rev-vdW-DF2//r2SCAN+rVV10 predicts that the ligand transfer F* + Zn(acac)2 → acac* + ZnF(acac), which hands acac to the added Al atom (originally bonded to 5 F) on α-AlF3(01-12) with one added AlF3 unit (1.92 nm² cell) (remark: not checked against measurements) has an energy of the most strongly bound state found (relative to the separated reactants) of -2.35 eV.
r2SCAN+rVV10 gives the ligand transfer F* + AlCl3 → Cl* + AlFCl2, which hands Cl to a top Hf atom (originally bonded to 5 F and 3 O) on fluorinated (-111) surface of monoclinic HfO<sub>2</sub> with 18.3 F atoms per nm² (1.31 nm² slab cell) (remark: not checked against measurements; the starting site has a lower form; the surface is metastable, as it has a lower form) an energy of the most strongly bound state found (relative to the separated reactants) of -1.79 eV.